DFT results

ZrCuSn(010) [#62]
functional: the study of a molecule's splitting in DFT (r2SCAN, on a path from the gas that only a learned potential relaxed)
remark: on (010)
barrier to splitting gaseous H2 in r2SCAN: 0 eV